Computed values

| Formula | Space group | Method | Remark | Onset of strong absorption (10 per μm) [eV] | Reflectance at 589 nm [%] | Refractive index at 589 nm | Extinction coefficient at 589 nm | Refractive index at 193 nm | Extinction coefficient at 193 nm |
|---|---|---|---|---|---|---|---|---|---|
| Na3BiO4 | I4/mmm | PBEsol | doubtful: it relaxed to a cell whose proportions differ from the given one's by over 8% | 1.596 | 21.09 | 2.446 | 0.724 | 1.680 | 1.159 |
| Ir2BiSbSe2 | P2_1 | rSCAN | - | 1.678 | 51.91 | 5.501 | 1.867 | 1.806 | 2.449 |
| Ag2CdSnTeS2Se | Cm | mBJ | - | 2.189 | 22.70 | 2.759 | 0.385 | 2.082 | 1.853 |
| PbCdSnSe3 | C2 | HSE06 | - | 1.715 | 44.58 | 4.751 | 1.102 | 1.287 | 1.689 |
| Sn4Hg2S3Te3 | Pm | r²SCAN | - | 1.276 | 48.66 | 3.865 | 2.538 | 1.335 | 1.774 |
| SnPb5S3Te3 | Cm | r²SCAN | - | 1.609 | 52.66 | 5.633 | 1.897 | 0.967 | 1.745 |